Simulation summary

## FeSi-type RuSi (P213), W substituting for Ru, 1 in 16
DFT-PBEsol results
calculated energy gap between occupied and unoccupied states: 0.000 eV

## Mg2Cd4SeTe5 (Pmm2), neutral Te vacancy (site 2 of 5), 24-atom cell
DFT-HSE06 results
calculated largest gap near E_F: 1.742 eV
calculated energy gap between occupied and unoccupied states: 1.742 eV